formula	space group	case	method	remark	result
RhPt2Sn2	P-3m1	on the lattice of RhPt2Ga2	r²SCAN	-	avg. NN distance r$_{NN}$ 2.517 Å; average distance from the Sn site to its 8 nearest neighbors 2.559 Å
NNbO$_{2}$Sr	P4mm	lattice parameters set to BaNbNO$_{2}$ values	HSE	-	avg. NN distance r$_{NN}$ 2.062 Å; average distance from the Sr site to its 12 nearest neighbors 2.995 Å
Ag2Cu2TiTe4	I-42m	+1.5% biaxial strain in the (001) plane, other dimensions held	HSE	-	avg. NN distance r$_{NN}$ 2.662 Å; shortest Ti nearest-neighbour distance 2.641 Å; d$_{max}$ from Ti to its first coordination shell 2.641 Å
Cu2ZnSiS2Se2	Fmm2	-3% biaxial strain in the (001) plane, other dimensions held	HSE	-	avg. NN distance r$_{NN}$ 2.219 Å; shortest Zn nearest-neighbour distance 2.339 Å; d$_{max}$ from Zn to its first coordination shell 2.412 Å
silicon	C2/m	+2% [100] uniaxial strain, lateral dimensions fixed	r²SCAN	-	avg. NN distance r$_{NN}$ 2.349 Å; shortest Si nearest-neighbour distance 2.320 Å; d$_{max}$ from Si to its first coordination shell 2.438 Å
SrZrSO₆	P312	+2.4% shear strain between [11-20] and [0001]	r²SCAN	-	avg. NN distance r$_{NN}$ 1.818 Å; shortest Zr nearest-neighbour distance 2.086 Å; d$_{max}$ from Zr to its first coordination shell 2.090 Å
AuC$_{2}$Rb	P4/mmm	lattice parameters set to KAuC$_{2}$ values	HSE	-	avg. NN distance r$_{NN}$ 1.894 Å; average distance from the Rb site to its 8 nearest neighbors 3.121 Å
Ni$_{3}$Si$_{3}$Ti$_{2}$Zr	P3m1	+3% biaxial (0001) strain at constant perpendicular cell length	r²SCAN	-	avg. NN distance r$_{NN}$ 2.414 Å; shortest Zr nearest-neighbour distance 2.526 Å; d$_{max}$ from Zr to its first coordination shell 2.550 Å
beta-silicon nitride	-	+3.38% [0001]/[11-20] shear strain	HSE	-	avg. NN distance r$_{NN}$ 1.730 Å; shortest Si nearest-neighbour distance 1.728 Å; d$_{max}$ from Si to its first coordination shell 1.738 Å
AuCl$_{5}$Fr$_{2}$	P4/mmm	lattice parameters set to Fr$_{2}$CuCl$_{5}$ values	GGA-PBEsol	-	avg. NN distance r$_{NN}$ 2.721 Å; average distance from the Au site to its 6 nearest neighbors 2.451 Å
Be$_{2}$SSe	I-42d	+1.6% [100] uniaxial strain, lateral dimensions fixed	r²SCAN	-	avg. NN distance r$_{NN}$ 2.159 Å; shortest Be nearest-neighbour distance 2.132 Å; d$_{max}$ from Be to its first coordination shell 2.240 Å
PbBr3	C2/m	+3.38% shear strain between [100] and [010]	r2SCAN+rVV10	-	avg. NN distance r$_{NN}$ 2.860 Å; shortest Pb nearest-neighbour distance 2.978 Å; d$_{max}$ from Pb to its first coordination shell 3.237 Å
YZr2NbO8	I-4	on the lattice of LaZr2NbO8	HSE	-	avg. NN distance r$_{NN}$ 2.009 Å; average distance from the Y site to its 8 nearest neighbors 2.386 Å
Ag2ZnSnS4	Pc	+1.5% biaxial strain in the (001) plane, other dimensions held	HSE	-	avg. NN distance r$_{NN}$ 2.436 Å; shortest Sn nearest-neighbour distance 2.413 Å; d$_{max}$ from Sn to its first coordination shell 2.427 Å
MgS$_{3}$Sn$_{2}$	Immm	lattice parameters set to MgPb$_{2}$S$_{3}$ values	HSE	-	avg. NN distance r$_{NN}$ 2.740 Å; average distance from the Sn site to its 6 nearest neighbors 2.943 Å
AgH$_{3}$Pd	P6$_{3}$/mmc	lattice parameters set to KPdH$_{3}$ values	GGA-PBEsol	-	avg. NN distance r$_{NN}$ 2.000 Å; average distance from the Ag site to its 6 nearest neighbors 2.854 Å
CCrV	P3m1	lattice parameters set to HfCrC values	r²SCAN	doubtful: the cells may be in different spin or electronic states, so their differences needn't come from the stated change	avg. NN distance r$_{NN}$ 2.044 Å
PtTi$_{2}$W	Fm-3m	lattice parameters set to Ti$_{2}$WCu values	r²SCAN	-	avg. NN distance r$_{NN}$ 2.689 Å; average distance from the Pt site to its 8 nearest neighbors 2.689 Å
Al$_{4}$InP$_{2}$Sb$_{3}$	R3m	lattice parameters set to InAl$_{4}$P$_{2}$As$_{3}$ values	r²SCAN	-	avg. NN distance r$_{NN}$ 2.412 Å; average distance from the Sb site to its 4 nearest neighbors 2.538 Å
ScGaN2	P2/m	+2.4% biaxial strain in the (100) plane, other dimensions held	HSE	-	avg. NN distance r$_{NN}$ 2.166 Å; shortest Ga nearest-neighbour distance 2.146 Å; d$_{max}$ from Ga to its first coordination shell 2.250 Å
chalcopyrite copper aluminum sulfide	I-42d	+3% [001] uniaxial strain, lateral dimensions fixed	r²SCAN	-	avg. NN distance r$_{NN}$ 2.296 Å; shortest Cu nearest-neighbour distance 2.332 Å; d$_{max}$ from Cu to its first coordination shell 2.332 Å
AsAuGe	R3m	lattice parameters set to AuSiAs values	r²SCAN	-	avg. NN distance r$_{NN}$ 2.373 Å; average distance from the Ge site to its 4 nearest neighbors 2.383 Å
Al$_{4}$AsP$_{3}$	P-4m2	+2% biaxial (001) strain at constant perpendicular cell length	r²SCAN	-	avg. NN distance r$_{NN}$ 2.416 Å; shortest P nearest-neighbour distance 2.409 Å; d$_{max}$ from P to its first coordination shell 2.410 Å
Sr2RuH6	Fm-3m	+3% biaxial strain in the (001) plane, other dimensions held	r²SCAN	-	avg. NN distance r$_{NN}$ 1.946 Å; shortest Ru nearest-neighbour distance 1.720 Å; d$_{max}$ from Ru to its first coordination shell 1.722 Å
AuCdCuGeTe$_{4}$	I-4	lattice parameters set to CuAuCdSiTe$_{4}$ values	r²SCAN	-	avg. NN distance r$_{NN}$ 2.608 Å; average distance from the Ge site to its 4 nearest neighbors 2.626 Å
PbS$_{2}$Sn	P6$_{3}$mc	lattice parameters set to CdSnS$_{2}$ values	r2SCAN+rVV10	-	avg. NN distance r$_{NN}$ 2.682 Å; average distance from the Pb site to its 4 nearest neighbors 2.716 Å
Ag2MgGeSe2Te2	C2	on the lattice of Ag2CdGeSe2Te2	r²SCAN	-	avg. NN distance r$_{NN}$ 2.549 Å; average distance from the Mg site to its 4 nearest neighbors 2.746 Å
CdHg$_{4}$Se$_{8}$Zn$_{3}$	P3m1	lattice parameters set to CdHg$_{4}$Zn$_{3}$S$_{8}$ values	r²SCAN	-	avg. NN distance r$_{NN}$ 2.449 Å; average distance from the Se site to its 4 nearest neighbors 2.484 Å
Sr2PtZnN	P4/mmm	on the lattice of Sr2NiZnN	GGA-PBEsol	-	avg. NN distance r$_{NN}$ 2.426 Å; average distance from the Pt site to its 2 nearest neighbors 1.778 Å
Mo$_{2}$N$_{3}$Zr	P-6m2	lattice parameters set to ZrNb$_{2}$N$_{3}$ values	r²SCAN	-	avg. NN distance r$_{NN}$ 2.193 Å; average distance from the Mo site to its 6 nearest neighbors 2.186 Å
Au$_{2}$S$_{4}$SnZn	I-42m	lattice parameters set to Ag$_{2}$ZnSnS$_{4}$ values	r²SCAN	-	avg. NN distance r$_{NN}$ 2.418 Å; average distance from the Au site to its 4 nearest neighbors 2.525 Å
CsLiS	P-6m2	on the lattice of CsLiSe	GGA-PBEsol	-	avg. NN distance r$_{NN}$ 2.926 Å; average distance from the S site to its 3 nearest neighbors 2.551 Å